DFT results

* cubic BN, O_N–H_i, charge +1, spin 1/2, about C3v symmetry, nucleus: B with 1 H at 1.22 Å and 3 N at 1.51 Å, 1.22 Å from the atom with the most spin: r2SCAN on HSE06 geometries (remark: this charge is never the stable one; in a test radical the isotropic part was over 25% off the all-electron value) ¹¹B isotropic HFCC 93.5 MHz, axial part b of the boron-11 hyperfine tensor (where A∥ = a + 2b) 42.5 MHz